Simulation summary

Pd at the (11-21)[1-100] symmetric tilt grain boundary of hcp Ru, most compressed Ru substitutional site, solute coverage 1/0.84 nm⁻² by r²SCAN (remark: this method missed its lab check) → ΔE_seg (bulk Ru substitutional reference, negative = exothermic segregation) -0.09 eV